First-principles data

Crystal, Space group, Case, Functional, Remark, Result
sodalite-type Cd₄Al₆O₁₂Te, -, "Hg(Al), 1 out of 12", r²SCAN, -, energy of substitution 9.82 eV
Hg₅ZnS₃Se₃, No. 156, "P(S) (site 3 of 3), 1 out of 9", PET-OMat-S (machine-learned potential), -, energy of substitution 1.18 eV
Zr₈Cu, No. 139, "(001) face, 4.2-Å-thick slab", GGA-PBEsol, -, WF 3.76 eV
Ca₄ZnSn₂, No. 166, "Hᵢ×, vs. pure elements, 28 atoms/cell", r2SCAN+rVV10, -, formation enthalpy 0.30 eV
InAl₅P₅Sb, No. 8, -, GGA-PBEsol, -, theoretical largest eigenvalue gap in the neighborhood of the Fermi level 0.710 eV; theoretical electronic gap between occupied and empty levels 0.710 eV
HfZrNbS₆, No. 149, "two-dimensional crystal, 4L", HSEsol, -, WF 5.48 eV
MgPd3Au3, P63/m, "Ag substituting for Pd, 1 in 12", GGA-PBEsol, -, density of states N(E) averaged over approximately E_F ± 0.4 eV 0.344 states/eV per atom
Y₃RhAgPdGa₃, No. 174, -, MACE-MPA-0 (machine-learned potential), -, enthalpy of formation -0.75 eV/atom
Mg₂YSnN, No. 123, "V(N)×, vs. pure elements, 30 atoms/cell", r2SCAN+D3(BJ)+SOC, doubtful: it includes the strain energy of another functional's geometry, formation enthalpy 3.01 eV
Sr₂Rh₃AgSb₄, No. 115, "V(Sr)×, vs. pure elements, 30 atoms/cell", PET-MAD-S 1.6 (machine-learned potential), -, formation enthalpy 3.54 eV
Ge₇Si₉, No. 8, -, HSE06, -, theoretical largest eigenvalue gap in the neighborhood of the Fermi level 0.979 eV; theoretical electronic gap between occupied and empty levels 0.979 eV
Sc₂In₃AlN₆, No. 10, "O(N) (next to 2 Al, 3 In and 1 Sc), 1 out of 12", HSE06, doubtful: it includes the strain energy of another functional's geometry, energy of substitution -1.70 eV